{"compound": "ScFe2NiC", "space_group": "P4/mmm", "method": "r²SCAN", "scandium 3d occupation number per atom": 1.9, "centroid of the occupied Sc 3d PDOS (E_F = 0) [eV]": -2.20, "iron 3d occupation number per atom": 6.7, "centroid of the occupied Fe 3d PDOS (E_F = 0) [eV]": -2.37, "nickel 3d occupation number per atom": 8.8, "centroid of the occupied Ni 3d PDOS (E_F = 0) [eV]": -2.22}
{"compound": "SrCaF4", "space_group": "P4/mmm", "method": "r²SCAN", "fluorine 2p occupation number per atom": 5.8, "VBM-referenced center of mass of the occupied F 2p partial DOS [eV]": -0.99}
{"compound": "LaHfF7", "space_group": "P21", "method": "r²SCAN", "fluorine 2p occupation number per atom": 5.5, "VBM-referenced center of mass of the occupied F 2p partial DOS [eV]": -1.39}
{"compound": "triclinic Rb2Na4P6O18·6H2O", "space_group": "P-1", "method": "r²SCAN", "oxygen 2p occupation number per atom": 5.0, "VBM-referenced center of mass of the occupied O 2p partial DOS [eV]": -2.57}
{"compound": "triclinic Bi2O(SO4)2", "space_group": "P-1", "method": "r²SCAN", "oxygen 2p occupation number per atom": 4.9, "VBM-referenced center of mass of the occupied O 2p partial DOS [eV]": -2.87}
{"compound": "triclinic KHgFe2I8", "space_group": "P-1", "method": "r2SCAN+U+rVV10", "potassium 3p occupation number per atom": 6.0, "centroid of the occupied K 3p PDOS (E_F = 0) [eV]": -13.70, "mercury 5d occupation number per atom": 10, "centroid of the occupied Hg 5d PDOS (E_F = 0) [eV]": -6.62, "iron 3d occupation number per atom": 6.2, "centroid of the occupied Fe 3d PDOS (E_F = 0) [eV]": -4.86}
{"compound": "K3AlAs2", "space_group": "P-1", "method": "r2SCAN+rVV10", "potassium 3p occupation number per atom": 6.0, "VBM-referenced center of mass of the occupied K 3p partial DOS [eV]": -14.80, "aluminum 3p occupation number per atom": 1.9, "arsenic 4s occupation number per atom": 1.6, "VBM-referenced center of mass of the occupied As 4s partial DOS [eV]": -9.73, "arsenic 4p occupation number per atom": 4.4}
{"compound": "monoclinic CaBiO2F", "space_group": "P2_1/m", "method": "r²SCAN", "bismuth 6s occupation number per atom": 1.6, "VBM-referenced center of mass of the occupied Bi 6s partial DOS [eV]": -8.46, "bismuth 6p occupation number per atom": 1.5, "VBM-referenced center of mass of the occupied Bi 6p partial DOS [eV]": -3.30, "oxygen 2p occupation number per atom": 5.1, "VBM-referenced center of mass of the occupied O 2p partial DOS [eV]": -2.08}
{"compound": "monoclinic CsKIn2Cl4", "space_group": "P2/m", "method": "r2SCAN+rVV10", "indium 5p occupation number per atom": 0.7, "chlorine 3p occupation number per atom": 5.6, "VBM-referenced center of mass of the occupied Cl 3p partial DOS [eV]": -2.66}
{"compound": "ScTi2InC", "space_group": "P4/mmm", "method": "r²SCAN", "scandium 3d occupation number per atom": 1.9, "centroid of the occupied Sc 3d PDOS (E_F = 0) [eV]": -2.34, "titanium 3d occupation number per atom": 2.8, "centroid of the occupied Ti 3d PDOS (E_F = 0) [eV]": -1.97, "indium 5s occupation number per atom": 1.2, "centroid of the occupied In 5s PDOS (E_F = 0) [eV]": -6.37}
{"compound": "wollastonite (CaSiO3)", "space_group": "P-1", "method": "r²SCAN", "silicon 3p occupation number per atom": 0.9, "VBM-referenced center of mass of the occupied Si 3p partial DOS [eV]": -3.85, "oxygen 2p occupation number per atom": 5.2, "VBM-referenced center of mass of the occupied O 2p partial DOS [eV]": -2.09}
{"compound": "monoclinic AsSe2", "space_group": "C2/m", "method": "r2SCAN+rVV10", "arsenic 4s occupation number per atom": 1.9, "VBM-referenced center of mass of the occupied As 4s partial DOS [eV]": -10.51, "arsenic 4p occupation number per atom": 2.8, "selenium 4p occupation number per atom": 4.2, "VBM-referenced center of mass of the occupied Se 4p partial DOS [eV]": -3.23}
{"compound": "tetragonal In2Ga2Sn", "space_group": "P4/mbm", "method": "r²SCAN", "indium 5s occupation number per atom": 1.3, "centroid of the occupied In 5s PDOS (E_F = 0) [eV]": -4.32, "indium 5p occupation number per atom": 1.5, "centroid of the occupied In 5p PDOS (E_F = 0) [eV]": -3.97, "gallium 4s occupation number per atom": 1.3, "centroid of the occupied Ga 4s PDOS (E_F = 0) [eV]": -5.70}
{"compound": "CsB5O6(OH)4·2H2O", "space_group": "C2/c", "method": "r2SCAN+rVV10", "cesium 5p occupation number per atom": 6.0, "VBM-referenced center of mass of the occupied Cs 5p partial DOS [eV]": -4.88, "hydrogen 1s occupation number per atom": 0.4, "VBM-referenced center of mass of the occupied H 1s partial DOS [eV]": -6.09, "boron 2p occupation number per atom": 1.1, "VBM-referenced center of mass of the occupied B 2p partial DOS [eV]": -4.50}
{"compound": "monoclinic Ag3Po2Cl2", "space_group": "C2/m", "method": "r2SCAN+rVV10", "silver 4d occupation number per atom": 9.8, "centroid of the occupied Ag 4d PDOS (E_F = 0) [eV]": -3.80, "polonium 6p occupation number per atom": 4.2, "centroid of the occupied Po 6p PDOS (E_F = 0) [eV]": -2.63, "chlorine 3p occupation number per atom": 5.6, "centroid of the occupied Cl 3p PDOS (E_F = 0) [eV]": -4.04}
{"compound": "monoclinic Ti2NiPdSn2", "space_group": "Pm", "method": "r²SCAN", "tin 5s occupation number per atom": 1.4, "VBM-referenced center of mass of the occupied Sn 5s partial DOS [eV]": -7.76, "tin 5p occupation number per atom": 3.2, "VBM-referenced center of mass of the occupied Sn 5p partial DOS [eV]": -2.70}